formula & space group & theory & result \\
\hline
KBaMnBr5 & C2/c & r²SCAN+U+rVV10 & mean Bader charge (K) 0.87 e; mean Bader charge (Ba) 1.57 e; mean Bader charge (Mn) 1.32 e; mean Bader charge (Br) -0.75 e \\
Ca5Al2N4 & Cmce & r²SCAN & shear modulus 52.9 GPa; Young's modulus 128 GPa; Poisson ratio 0.22; density 2.66 g/cm³; hydrostatic bulk modulus 75.1 GPa; universal anisotropy index 0.02 \\
Fe₃GaAl & R3̄m & r²SCAN & field gradient Vzz (Al) 4.10 ×10²¹ V/m²; field gradient's asymmetry (Al) 0.00; quadrupole coupling size (Al) 14.5 MHz; highest NQR line (Al) 4.36 MHz \\
Rb2Ag2ThTe4 & C2/m & r²SCAN+rVV10 shifted to the HSE06 gap & refractive index at long wavelengths 2.64; electronic permittivity 6.96; refractive index at 589 nm 3.06; birefringence at long wavelengths 0.166; birefringence at 589 nm 0.299; onset of direct absorption at 1 per μm 2.03 eV \\
C₆HN₂OS₄ & Fdd2 & r²SCAN+rVV10 & mean Bader basin volume (C) 8.5 Å³; mean Bader basin volume (H) 5.4 Å³; mean Bader basin volume (O) 16.8 Å³; mean Bader basin volume (N) 14.6 Å³; mean Bader basin volume (S) 21.4 Å³ \\
Rh₂Pt₆Zn & C2/m & r²SCAN & plasma frequency 4.18 eV; rms Fermi velocity 3.05 ×10⁵ m/s; resistivity times mean free path 9.86 ×10⁻¹⁶ Ω m²; lowest plasma frequency 3.61 eV; highest plasma frequency 4.62 eV; resistivity times mean free path along best axis 8.47 ×10⁻¹⁶ Ω m² \\
Zn₃Ga₂Al₃ & Immm & r²SCAN & mean Bader basin volume (Zn) 16.3 Å³; mean Bader basin volume (Ga) 18.1 Å³; mean Bader basin volume (Al) 13.8 Å³ \\
TiV2S4 & C2/m & r²SCAN & nearest neighbours (V–S) 2.40 Å; nearest neighbours (Ti–S) 2.41 Å \\